First-principles data

Crystal & Space group & Functional & Result \\
\hline
Eu2Si & Pnma & DFT-r2SCAN & on-site magnetic moment m_Si -0.21 μ_B \\
GdK3Cl6 & P2_1/c & r2SCAN+rVV10 & on-site magnetic moment m_Gd 6.94 μ_B \\
YbCoO3 & Pnma & r2SCAN+U & on-site magnetic moment m_Yb 0.94 μ_B \\
Ag2PbAuCl8 & P2/m & r2SCAN+rVV10 & on-site magnetic moment m_Ag 0.20 μ_B; on-site magnetic moment m_Au 0.05 μ_B \\
C6H6CeNO8S & P-1 & r2SCAN+rVV10 & on-site magnetic moment m_Ce 0.94 μ_B \\
Fe9Zr2Y & R-3m & DFT-r2SCAN & on-site magnetic moment m_Y -0.35 μ_B; on-site magnetic moment m_Zr -0.78 μ_B \\
PuK2RbBr6 & P2_1/c & r2SCAN+U & on-site magnetic moment m_Pu 4.81 μ_B \\
RuCo3Sc2 & R-3m & DFT-r2SCAN & on-site magnetic moment m_Sc -0.37 μ_B; on-site magnetic moment m_Co 1.71 μ_B; on-site magnetic moment m_Ru 0.90 μ_B \\